DFT results

* Ir2CoTi3 (P4/mmm): DFT-r2SCAN sizes of spin moments (with spin-orbit coupling, Ti) 0.15 μB, sizes of spin moments (with spin-orbit coupling, Co) 1.52 μB, net spin moment (with spin-orbit coupling) 0.71 μB per formula unit
* ULiRbTe3 (Cmcm): r²SCAN+rVV10 sizes of spin moments (with spin-orbit coupling, U) 2.03 μB
* ReMgRa2O6 (Fm-3m): DFT-r2SCAN sizes of spin moments (with spin-orbit coupling, Re) 0.46 μB, net spin moment (with spin-orbit coupling) 0.97 μB per formula unit
* RaGdMn2O5 (P4/mmm): r²SCAN+U sizes of spin moments (with spin-orbit coupling, Gd) 6.87 μB, sizes of spin moments (with spin-orbit coupling, Mn) 3.71 μB, net spin moment (with spin-orbit coupling) 6.96 μB per formula unit
* VPtSi (P63/mmc): DFT-r2SCAN sizes of spin moments (with spin-orbit coupling, V) 2.00 μB
* MgPtCm2O6 (P2_1/c): DFT-r2SCAN sizes of spin moments (with spin-orbit coupling, Cm) 6.20 μB
* Ag3OsI2F6 (C2/m): DFT-r2SCAN sizes of spin moments (with spin-orbit coupling, Os) 1.35 μB
* LaCo2CmO6 (Pmc21): r²SCAN+U sizes of spin moments (with spin-orbit coupling, Cm) 6.22 μB
* Fe2TaZr (P4/mmm): DFT-r2SCAN sizes of spin moments (with spin-orbit coupling, Fe) 1.51 μB
* Tl2Mn2Cl7 (C2/m): r²SCAN+U+rVV10 sizes of spin moments (with spin-orbit coupling, Mn) 4.09 μB
* Cr13W3 (Amm2): DFT-r2SCAN sizes of spin moments (with spin-orbit coupling, W) 0.73 μB, net spin moment (with spin-orbit coupling) 0.14 μB per formula unit
* PuBa2CsO6 (P2_1/c): r²SCAN+U sizes of spin moments (with spin-orbit coupling, Pu) 1.14 μB, net spin moment (with spin-orbit coupling) 0.97 μB per formula unit
* TiHg6As4Cl7 (Pa-3): r²SCAN+rVV10 sizes of spin moments (with spin-orbit coupling, Ti) 0.79 μB
* Np4Ru7Ge6 (Im-3m): DFT-r2SCAN sizes of spin moments (with spin-orbit coupling, Np) 2.86 μB, net spin moment (with spin-orbit coupling) 10.10 μB per formula unit
* TaTi2Hf (P4/mmm): DFT-r2SCAN sizes of spin moments (with spin-orbit coupling, Ti) 1.14 μB
* Sc3Np(BO3)4 (R3): r²SCAN+U sizes of spin moments (with spin-orbit coupling, Np) 3.41 μB, net spin moment (with spin-orbit coupling) 3.88 μB per formula unit
* RuSb2O6 (P4_2/mnm): DFT-r2SCAN sizes of spin moments (with spin-orbit coupling, Ru) 0.16 μB, net spin moment (with spin-orbit coupling) 0.23 μB per formula unit
* K3Ba3IrO8 (R-3m): DFT-r2SCAN sizes of spin moments (with spin-orbit coupling, Ir) 0.80 μB, net spin moment (with spin-orbit coupling) 1.87 μB per formula unit
* CeTl3Sb2Te6 (C2/m): r²SCAN+rVV10 sizes of spin moments (with spin-orbit coupling, Ce) 1.04 μB
* CrAg2Te4 (Imma): r²SCAN+rVV10 sizes of spin moments (with spin-orbit coupling, Cr) 3.01 μB
* Mn2K3I8 (R-3m): r²SCAN+U+rVV10 sizes of spin moments (with spin-orbit coupling, Mn) 4.39 μB, net spin moment (with spin-orbit coupling) 9.04 μB per formula unit
* FeHf3Sc3As2 (P-62m): DFT-r2SCAN sizes of spin moments (with spin-orbit coupling, Sc) 0.17 μB, sizes of spin moments (with spin-orbit coupling, Fe) 1.93 μB, net spin moment (with spin-orbit coupling) 3.10 μB per formula unit
* Au3Pd13 (Amm2): DFT-r2SCAN sizes of spin moments (with spin-orbit coupling, Pd) 0.30 μB, net spin moment (with spin-orbit coupling) 3.83 μB per formula unit
* Pu3HgRb4S8 (R-3m): r²SCAN+rVV10 sizes of spin moments (with spin-orbit coupling, Pu) 4.33 μB, net spin moment (with spin-orbit coupling) 13.54 μB per formula unit